Calculated properties

r2SCAN with semicore states gives an O atom (bonded to 1 In, 1 Ga and 1 Zn at 1.82 to 2.21 Å) in non-crystalline InGaZnO4 formed by cooling at 270 kelvin per picosecond (quenched structure 6, no defects) (remark: such values missed their lab check; a learned potential made the glass) a quadrupole coupling C_Q of ¹⁷O of 5.51 MHz. r²SCAN gives an O atom (bonded to 4 In; 3.10 Å from the defect) at interstitial H (charge +1; as a hydroxyl; nearest metals Zn at 2.2 Å, In at 2.5 Å, In at 2.5 Å, Zn at 2.7 Å and In at 2.8 Å) in amorphous In-Zn mixed oxide with a molar In-to-Zn ratio of 5:1 (remark: such values missed their lab check; a learned potential made the glass) a quadrupole coupling C_Q of ¹⁷O of 1.81 MHz and a field-gradient asymmetry η of 0.43. LAK on r2SCAN geometries gives an O atom (bonded to 2 In and 2 Zn; 2.82 Å from the defect) at interstitial H (charge -1; as H on metal; nearest metals Zn at 1.7 Å, Zn at 1.7 Å, Zn at 1.8 Å, In at 2.9 Å and Zn at 3.3 Å) in amorphous indium gallium zinc oxide with an atomic ratio of In:Ga:Zn = 5:1:6 (remark: such values missed their lab check; a learned potential made the glass; usually not the lowest form at this charge; includes a lasting rearrangement of the glass) a quadrupole coupling C_Q of ¹⁷O of -0.90 MHz. LAK on r2SCAN geometries predicts that an O atom (bonded to 2 In, 1 Ga and 1 Zn at 1.87 to 2.35 Å) in amorphous indium gallium zinc oxide with an atomic ratio of In:Ga:Zn = 3:1:1 (quenched structure 2, no defects) (remark: such values missed their lab check; a learned potential made the glass) has a quadrupole coupling C_Q of ¹⁷O of 2.55 MHz.